First-principles data

Within HSE06-D3(BJ)//r²SCAN+rVV10 with a ωB97M-V cluster correction, the etch step (*Si)2(*SiF)SiF + HCl(g) → (*Si)2SiClF + *SiHF (HCl breaking the Si-Si dimer bond) on Si(100)-(2×1), with one F on each dimer atom (1.18 nm² cell) (remark: r2SCAN+rVV10 missed its lab check on barriers) is found to have an activation barrier (from the adsorbed state) of 1.63 eV, a transition-state energy (relative to the separated reactants) of 1.45 eV, a reverse barrier of 2.66 eV and an overall barrier (largest rise from any state to a later one) of 1.63 eV. The reaction Ti(NMe2)4 → Ti(NMe2)3* + NMe2* (Ti(NMe2)4 = tetrakis(dimethylamido)titanium) on amorphous HfO2 surface bearing 6.7 OH groups per nm² (1.19 nm² cell) was studied in ωB97M-V//r²SCAN+rVV10 (remark: r2SCAN+rVV10 missed its lab check on barriers; a lower path may exist; includes a rearrangement of the surface; one patch of a glass that a learned potential made), where its activation barrier (from the adsorbed state) equals 1.00 eV. The reaction [C4H7O]* + Ru(chd)(CO)3 → [C4H7O]Ru(chd)(CO)2* + CO (Ru(chd)(CO)3 = tricarbonyl(1,3-cyclohexadiene)ruthenium) at a full inhibitor layer of butanal (bound by butanal → C4H7O* + ½ H2; 5.6 per nm²), less one molecule per cell, on bare TiN(100) (1.78 nm² cell) was studied in r²SCAN+rVV10 (remark: not checked against measurements; its electronic state is in doubt), where its activation barrier (from the adsorbed state) equals 2.53 eV. The reaction NH2* + H* → NH3(g) (recombinative desorption) at two neighbouring top atoms (Ga-NH2 and Ga-H) on otherwise H-terminated GaN(0001) with one In atom substituted at the nearest equivalent top-layer site not bonded to the reaction site (H on three top atoms in four, 1.05 nm² cell) was studied in rev-vdW-DF2//r²SCAN+rVV10 (remark: r2SCAN+rVV10 missed its lab check on barriers), where its activation barrier equals 1.16 eV, its reverse barrier (from the adsorbed products) equals 0.46 eV and its overall barrier (largest rise from any state to a later one, desorption included) equals 2.34 eV. The etch step (*O)SiF3 + HF(g) + HF(g) → *OH + HF(g) + SiF4(g) (HF breaking the last Si-O back bond, with a second HF as the proton's relay; once the site has reacted with 2 HF) on a-SiO2 surface, OH coverage 4.1 nm⁻² (at a site where one Si atom starts bonded to F at 1.57, F at 1.57, F at 1.57, O at 1.59 Å, 1.45 nm² cell) was studied in rev-vdW-DF2//r²SCAN+rVV10 (remark: r2SCAN+rVV10 missed its lab check on barriers; a higher saddle may lie on the way; a lower path may exist; one patch of a glass that a learned potential made; one site of one small amorphous model; the surface is metastable, as it has a lower form), where its activation barrier (from the adsorbed state) equals 1.39 eV, its transition-state energy (relative to the separated reactants) equals 0.09 eV, its reverse barrier (from the adsorbed products) equals 0.67 eV and its overall barrier (largest rise from any state to a later one, desorption included) equals 1.39 eV. Within ωB97M-V//r²SCAN+rVV10 with a CCSD(T) cluster correction, the reaction Si3H8(g) + H* → SiH3* + Si2H6(g) (exchange with a surface group; the molecule's Si atom gives one of its own H atoms to the leaving group, and takes the surface's) at a surface Si atom on H-covered Si(001)-2×1, with one C atom just under the site (2.36 nm² cell) (remark: not checked against measurements; a lower path may exist; the saddle covers only part of the step) is found to have an activation barrier (from the adsorbed state) of 2.06 eV, a transition-state energy (relative to the separated reactants) of 1.46 eV, a reverse barrier (from the adsorbed products) of 1.96 eV and an overall barrier (largest rise from any state to a later one, desorption included) of 2.06 eV. The reaction MoO2Cl2 → MoO2Cl2* (between the inhibitors) at a full inhibitor layer of ethanethiol (bound by EtSH → C2H5S* + ½ H2; 5.9 per nm²), less one molecule per cell, on pristine Mo(110) (1.54 nm² cell) was studied in r²SCAN+rVV10 (remark: not checked against measurements; the adsorbed precursor is ionized, so this holds only at about one per cell; the top may be a constrained point on the way into the layer), where its activation barrier (from the adsorbed state) equals 0.01 eV. The reaction RuO4 → RuO4* (in which the surface's Si-N bond parts) at a full inhibitor layer of butanoic acid (bound by nPrCOOH + NH2* → C4H7O2* + NH3; 4.3 per nm²), less one molecule per cell, on amorphous Si3N4 with 4.3 NH2 and 4.3 NH per nm² (1.16 nm² cell) was studied in HSE06-D3(BJ)//r²SCAN+rVV10 (remark: not checked against measurements; from a constrained structure, not a true saddle; its edge-sharing tetrahedra may be unusually reactive; its electronic state is in doubt; one patch of a glass that a learned potential made; other bonds change too; the slab has a lower form), where its activation barrier (from the adsorbed state) equals 3.39 eV. Within RPBE//r²SCAN+rVV10, the reaction Si2H6(g) → Si2H5* + H* (dissociative adsorption) at the two atoms of one dimer (bare Si and bare Si) on clean Si(001)-2×1, with one Sb atom in the nearest like top site that isn't bonded to the site (2.36 nm² cell) (remark: r2SCAN+rVV10 missed its lab check on barriers) is found to have an activation barrier (from the adsorbed state) of 0.23 eV, a transition-state energy (relative to the separated reactants) of 0.33 eV, a reverse barrier of 2.00 eV and an overall barrier (largest rise from any state to a later one) of 0.33 eV. Within r²SCAN+rVV10, the etch step ClF3(g) → ClF (near the surface, with no covalent bond to it) + 2 F (each on 1 Ir) (ClF3 breaking its Cl-F bond) on pristine IrO2(110) surface (1.20 nm² cell) (remark: not checked against measurements; no saddle was found) is found to have an activation barrier (from the start of the path) of 0.00 eV. The reaction N-H* + Mo(C6H6)2 → N-Mo(C6H6)(C6H6·H)* on NH2/NH3-terminated AlN(0001), with NH2 on 3/4 and NH3 on 1/4 of the topmost Al atoms (1.00 nm² cell) was studied in optB88-vdW//r²SCAN+rVV10 (remark: r2SCAN+rVV10 missed its lab check on barriers; a lower path may exist; the polar slab has an unscreened field), where its activation barrier (from the adsorbed state) equals 3.35 eV. Within rev-vdW-DF2//r²SCAN+rVV10, the reaction PH2* + H* → PH* + H2(g) (elimination from an adsorbed fragment; the group's H leaves with the other site's H, and its P atom bonds to that site) at neighbouring atoms of two dimers in one row (Ge-PH2 and Ge-H) on otherwise H-covered Si(001) with a (2×1) reconstruction (2.36 nm² cell) (remark: not checked against measurements; a spin crossing wasn't calculated) is found to have an activation barrier of 1.99 eV and a reverse barrier (from the adsorbed products) of 0.88 eV. Within HSE06-D3(BJ)//r²SCAN+rVV10, the reaction O-H* + RuCpEt(CO)2 → O-RuEt(CO)2* + CpH (RuCpEt(CO)2 = dicarbonyl(cyclopentadienyl)(ethyl)ruthenium) on Cu2O(100) model of the Cu native oxide, with 5.6 bridging OH sites per nm² (1.43 nm² cell) (remark: r2SCAN+rVV10 missed its lab check on barriers; a higher saddle may lie on the way) is found to have an activation barrier (from the adsorbed state) of 1.72 eV and a transition-state energy (relative to the separated reactants) of 0.79 eV. The reaction 2 As (top layer) → As2(g) + a dimer vacancy (desorption of a group V dimer) at the two atoms of one dimer (bare As and bare As) on adsorbate-free InAs(001)-β2(2×4) (the dimer is a top one, 2.96 nm² cell) was studied in rev-vdW-DF2//r²SCAN+rVV10 (remark: not checked against measurements; for the first to leave a perfect terrace; no saddle was found), where its activation barrier equals 2.48 eV. The reaction H* + H* → H2(g) (recombinative desorption) at the two atoms of one dimer (Si-H and Si-H) on H-terminated Si0.25Ge0.75(001)-(2×1) at the in-plane lattice parameter of Si (−3.0% strain) (2.36 nm² cell) was studied in HSE06-D3(BJ)//r²SCAN+rVV10 (remark: r2SCAN+rVV10 missed its lab check on barriers; one random arrangement of the alloy), where its activation barrier equals 2.63 eV and its reverse barrier (from the adsorbed products) equals 0.57 eV. Within RPBE//r²SCAN+rVV10, the ligand transfer F* + Si(CH3)4 → CH3* + SiF(CH3)3, which hands CH3 to a top In atom (originally bonded to 6 F) on (01-12) InF3 (1.17 nm² cell) (remark: r2SCAN+rVV10 missed its lab check on barriers; a lower path may exist) is found to have an activation barrier (from the adsorbed state) of 1.03 eV, a transition-state energy (relative to the separated reactants) of 1.32 eV, a reverse barrier (from the adsorbed products) of 1.53 eV and an overall barrier (largest rise from any state to a later one, desorption included) of 1.32 eV.